Computed values

At the r²SCAN level, Zr3Co (Pnma) shows a colour CIELAB (L*) of 81, a colour CIELAB (a*) of -1, a colour CIELAB (b*) of 2 and a colour CIELAB (C*) of 3.
According to r²SCAN, Zr8C3Sb2N3 (P-3m1) has a bulk modulus of 185 GPa.
At the r2SCAN+U level, K4TlPu3O12 (I4/m) shows a magnetisation of 0.18 T.
At the r2SCAN+rVV10 level, Ba4In2Se2S5 (P4/mbm) shows a hole mass (in the ab plane) of 1.1 m_e and a hole mass (along c) of 11 m_e.